Calculated properties

When Au2Cu3NiGa2 (Amm2) is calculated with r2SCAN, the formation energy is -0.07 eV/atom.
We ran r2SCAN on NiPtAgCuGa$_4$ (Pmm2) (in the NiPtAgCuAl$_4$ lattice) and found that its density of states within about 0.2 eV of the Fermi energy is 0.305 states/eV per atom.